reaction SnH₃(NiPr₂)(g) → SnH₂(NiPr₂)(g) + H(g)
functional: B2GP-PLYP-D3(BJ)//ωB97X-D3(BJ)
remark: not checked against measurements
BDE(0 K): 2.89 eV

zero-bias MIM junction of FE Hf₀.₅Zr₀.₅O₂(001) (Pca2_1) with W(110) on both sides, 8 cation planes thick, ordered alloy, bcc W strained to fit the film, abrupt single-domain model, polarization counted from cubic fluorite, with 1/2 O removed and 1/2 N added for each outermost cation at its top interface, polarized toward the top interface
functional: PBEsol with a finer k-mesh on r²SCAN+rVV10 geometries
remark: not checked against measurements; includes any change in the interface's reconstruction
energy change from the stoichiometric interface (relative to O2 and N2 at 0 K, uncorrected): 1.88 eV per O replaced

ionizing collision of an electron with a free VBr molecule yielding V + Br⁺ + 2e
functional: B2GP-PLYP-D3(BJ)//ωB97X-D3(BJ)
remark: not checked against measurements; includes a large, rough spin-orbit shift; a ground state's spin is unsure
thermochemical onset at 0 K: 15.26 eV

ruthenium (P6₃/mmc), under negative hydrostatic pressure
functional: r2SCAN meta-GGA
interatomic distance of the Ru-Ru neighbours stretched most by the load at an average linear strain of 0%: 2.704 Å
interatomic distance of the Ru-Ru neighbours stretched most by the load at an average linear strain of 0.8%: 2.727 Å
interatomic distance of the Ru-Ru neighbours stretched most by the load at an average linear strain of 2%: 2.761 Å
interatomic distance of the Ru-Ru neighbours stretched most by the load at an average linear strain of 4%: 2.819 Å
interatomic distance of the Ru-Ru neighbours stretched most by the load at an average linear strain of 6%: 2.877 Å
interatomic distance of the Ru-Ru neighbours stretched most by the load at an average linear strain of 8%: 2.936 Å